Computed values

Mn3Sb5O9I3 in P-1 by r²SCAN+U+rVV10 => nearest-neighbour bond length d(Sb–O) 1.95 Å, nearest-neighbour bond length d(Mn–O) 2.01 Å, nearest-neighbour bond length d(Mn–I) 2.88 Å
Ti4MnRu5 in P4/mmm by DFT (r2SCAN) => nearest-neighbour bond length d(Ti–Ru) 2.59 Å, nearest-neighbour bond length d(Mn–Ru) 2.67 Å
NbPd4 in I4/m by DFT (r2SCAN) => nearest-neighbour bond length d(Nb–Pd) 2.75 Å
Sr2Pd3AgSn4 in P-4m2 by DFT (r2SCAN) => nearest-neighbour bond length d(Pd–Sn) 2.66 Å, nearest-neighbour bond length d(Ag–Sn) 2.73 Å, nearest-neighbour bond length d(Sr–Sn) 3.53 Å
Ir2Cd3H12 in P1 by DFT (r2SCAN) => nearest-neighbour bond length d(Ir–H) 1.65 Å, nearest-neighbour bond length d(Cd–H) 2.09 Å
Ti9O2N4 in P-3c1 by DFT (r2SCAN) => nearest-neighbour bond length d(Ti–N) 2.05 Å, nearest-neighbour bond length d(Ti–O) 2.10 Å
CaEuCr2O6 in Pmn21 by r²SCAN+U => nearest-neighbour bond length d(Cr–O) 1.92 Å, nearest-neighbour bond length d(Eu–O) 2.32 Å, nearest-neighbour bond length d(Ca–O) 2.34 Å
EuZr(AsO4)2 in C2/m by DFT (r2SCAN) => nearest-neighbour bond length d(As–O) 1.65 Å, nearest-neighbour bond length d(Zr–O) 2.04 Å, nearest-neighbour bond length d(Eu–O) 2.52 Å
Rb3IF8 in P63mc by DFT (r2SCAN) => nearest-neighbour bond length d(I–F) 2.01 Å, nearest-neighbour bond length d(Rb–F) 2.79 Å
Pr3WO6(BO3) in P63 by DFT (r2SCAN) => nearest-neighbour bond length d(B–O) 1.37 Å, nearest-neighbour bond length d(W–O) 1.88 Å, nearest-neighbour bond length d(Pr–O) 2.38 Å
LaPd2GaGe in P4/nmm by DFT (r2SCAN) => nearest-neighbour bond length d(Pd–Ge) 2.48 Å, nearest-neighbour bond length d(Pd–Ga) 2.55 Å, nearest-neighbour bond length d(La–Ge) 3.32 Å
Cs2RuBr5Cl in I4mm by r²SCAN+rVV10 => nearest-neighbour bond length d(Ru–Cl) 2.32 Å, nearest-neighbour bond length d(Ru–Br) 2.47 Å, nearest-neighbour bond length d(Cs–Br) 3.70 Å
SrGaGe in P63/mmc by DFT (r2SCAN) => nearest-neighbour bond length d(Ga–Ge) 2.53 Å, nearest-neighbour bond length d(Sr–Ga) 3.18 Å, nearest-neighbour bond length d(Sr–Ge) 3.26 Å
MgCu3Zn3 in P63/m by DFT (r2SCAN) => nearest-neighbour bond length d(Cu–Zn) 2.51 Å, nearest-neighbour bond length d(Mg–Cu) 2.65 Å
Ce4Rh12Si in Im-3m by DFT (r2SCAN) => nearest-neighbour bond length d(Rh–Si) 2.30 Å, nearest-neighbour Rh–Rh distance 2.75 Å, nearest-neighbour bond length d(Ce–Rh) 2.91 Å
Ca3Mg2Cu7 in R-3m by DFT (r2SCAN) => nearest-neighbour Cu–Cu distance 2.54 Å, nearest-neighbour bond length d(Mg–Cu) 2.65 Å, nearest-neighbour bond length d(Ca–Cu) 3.02 Å, nearest-neighbour bond length d(Ca–Mg) 3.10 Å
La2InGaTe5 in Cmc21 by r²SCAN+rVV10 => nearest-neighbour bond length d(Ga–Te) 2.65 Å, nearest-neighbour bond length d(In–Te) 3.10 Å, nearest-neighbour bond length d(La–Te) 3.23 Å
Hf3TiZn8 in P3m1 by DFT (r2SCAN) => nearest-neighbour Zn–Zn distance 2.49 Å, nearest-neighbour bond length d(Hf–Zn) 2.95 Å, nearest-neighbour bond length d(Ti–Zn) 2.97 Å
C32H34N4O2 in P-1 by r²SCAN+rVV10 => nearest-neighbour bond length d(C–H) 1.08 Å, nearest-neighbour C–C distance 1.22 Å, nearest-neighbour N–N distance 1.27 Å, nearest-neighbour bond length d(O–N) 1.27 Å, nearest-neighbour bond length d(C–N) 1.40 Å
ZrTiMn4 in C2/m by DFT (r2SCAN) => nearest-neighbour Mn–Mn distance 2.45 Å, nearest-neighbour bond length d(Ti–Mn) 2.85 Å, nearest-neighbour bond length d(Zr–Mn) 2.92 Å
HfIrPd2 in P4/mmm by DFT (r2SCAN) => nearest-neighbour bond length d(Hf–Ir) 2.78 Å, nearest-neighbour Pd–Pd distance 2.78 Å
La8Sn3Bi3 in C2 by r²SCAN+rVV10 => nearest-neighbour bond length d(La–Sn) 3.22 Å, nearest-neighbour bond length d(La–Bi) 3.27 Å
C22H10F6 in P21/c by r²SCAN+rVV10 => nearest-neighbour bond length d(C–H) 1.08 Å, nearest-neighbour bond length d(C–F) 1.33 Å, nearest-neighbour C–C distance 1.36 Å
Ti4CuC2 in Cmcm by DFT (r2SCAN) => nearest-neighbour bond length d(Ti–C) 2.10 Å, nearest-neighbour bond length d(Ti–Cu) 2.48 Å
V2Pd8Si in Immm by DFT (r2SCAN) => nearest-neighbour bond length d(Pd–Si) 2.31 Å, nearest-neighbour Pd–Pd distance 2.66 Å, nearest-neighbour bond length d(V–Pd) 2.68 Å
CuMg30NbO32 in P4/mmm by DFT (r2SCAN) => nearest-neighbour bond length d(Nb–O) 1.98 Å, nearest-neighbour bond length d(Mg–O) 2.02 Å, nearest-neighbour bond length d(Cu–O) 2.21 Å
Ba2CdBi2 in Ibam by r²SCAN+rVV10 => nearest-neighbour bond length d(Cd–Bi) 2.99 Å, nearest-neighbour bond length d(Ba–Cd) 3.48 Å
C4H16CaCl2N8O4 in P21/c by r²SCAN+rVV10 => nearest-neighbour bond length d(N–H) 1.01 Å, nearest-neighbour bond length d(C–O) 1.26 Å, nearest-neighbour bond length d(Ca–O) 2.29 Å, nearest-neighbour bond length d(H–Cl) 2.37 Å
Hf6Al6N in Fd-3m by DFT (r2SCAN) => nearest-neighbour bond length d(Hf–N) 2.29 Å, nearest-neighbour Al–Al distance 2.65 Å
CsCd2InBr8 in P-1 by r²SCAN+rVV10 => nearest-neighbour bond length d(In–Br) 2.63 Å, nearest-neighbour bond length d(Cd–Br) 2.67 Å, nearest-neighbour bond length d(Cs–Br) 3.60 Å
Cs8Ta6O19 in I4/m by DFT (r2SCAN) => nearest-neighbour bond length d(Ta–O) 1.81 Å, nearest-neighbour bond length d(Cs–O) 2.92 Å
TlVSbCl6 in P312 by r²SCAN+U+rVV10 => nearest-neighbour bond length d(V–Cl) 2.50 Å, nearest-neighbour bond length d(Sb–Cl) 2.66 Å, nearest-neighbour bond length d(Tl–Cl) 3.15 Å